First-principles data

Cu<sub>3</sub>Ca<sub>2</sub>O<sub>5</sub> in Cmmm, orthorhombic by r²SCAN+U with independent particles and r²SCAN+U's gap → independent-particle electronic dielectric constant 6.35, absorption coefficient at 589 nm 30.05 per μm, photovoltaic efficiency limit for an absorber thickness of 30 nm 12.7 %
spinel Cu2GeO4 in I41/amd by r²SCAN+U with independent particles and r²SCAN+U's gap → independent-particle electronic dielectric constant 4.74, absorption coefficient at 589 nm 0.00 per μm